DFT results

We ran PBE on the point defect Pt_{Co} (site 1 of 2) in NbCo3 (P4/mmm) (biaxial ε_∥ = -2% on (001), 16.7% Pt) and found that its density of states within about 0.4 eV of the Fermi level is 0.756 states/eV per atom, its spin polarisation near the Fermi level is -33.55 %, its net spin moment of the cell is 2.333 μB and its largest spin moment on one atom is 0.622 μB. We ran LDA on TlI (Cmcm) and found that its calculated smallest direct gap is 1.895 eV. Measurements on it find a band gap of 2.8 eV.